Calculated properties

B3LYP-D4/C-PCM with no outer waters gives the monocation [Bi(H$_3$SiO$_4$)(OH)(H$_2$O)$_5$]⁺ in water solution (distorted pentagonal bipyramidal, singlet, ligand bound by 1 O, protonated at O ×3; ligand, in any protonation state: silicate) a Bi–O bond distance to the ligand of 2.202 Å, a Bi–O distance to the hydroxido ligand of 2.147 Å, a shortest Bi–O$_w$ bond distance of 2.505 Å and a length of the longest bismuth–water bond of 2.878 Å.